1. Cu-Rh-Al compound CuRh2Al (space group #225): DFT (PBEsol) minimum optical phonon frequency ω_min at the Γ point (imaginary modes negative) 182.0 cm^-1
2. magnesium lanthanum copper phosphide Mg2LaCuP3 (space group #194): hybrid DFT (HSE06) minimum optical phonon frequency ω_min at the Γ point (imaginary modes negative) 24.81 cm^-1
3. Hf-Ru-Co compound Hf3Ru2Co (space group #123): PET-OMat-S (machine-learned potential) minimum optical phonon frequency ω_min at the Γ point (imaginary modes negative) 66.89 cm^-1
4. zinc gallium tin nitride ZnGa2SnN4 (space group #25): DFT (r2SCAN) minimum optical phonon frequency ω_min at the Γ point (imaginary modes negative) 116.5 cm^-1, lattice thermal conductivity at 300 K, averaged over x, y and z 54.87 W/mK, mean κ_lat of the monoisotopic crystal at T = 300 K 61.14 W/mK
5. Rh4Pt (space group I4/m): MACE-MPA-0 (machine-learned potential) minimum optical phonon frequency ω_min at the Γ point (imaginary modes negative) 129.9 cm^-1
6. bismuth aluminum oxide BiAlO3 (space group #148), on the lattice of BiGaO3: rVV10 (remark: doubtful: it relaxed to a cell whose proportions differ from the given one's by over 8%) minimum optical phonon frequency ω_min at the Γ point (imaginary modes negative) 104.2 cm^-1
7. ScAlN2 (space group P-4m2), -2% biaxial strain in the (001) plane: DFT (PBEsol) minimum optical phonon frequency ω_min at the Γ point (imaginary modes negative) 255.3 cm^-1, lattice thermal conductivity at 300 K, averaged over x, y and z 85.52 W/mK, lattice thermal conductivity κ⊥ (normal to c) at 300 K 101.0 W/mK, κL,c(300 K) 54.63 W/mK, mean κ_lat of the monoisotopic crystal at T = 300 K 85.58 W/mK
8. Cd3HgMn2Te6 (space group P3m1), on the lattice of Cd3HgZn2Te6: DFT (PBEsol) minimum optical phonon frequency ω_min at the Γ point (imaginary modes negative) 15.73 cm^-1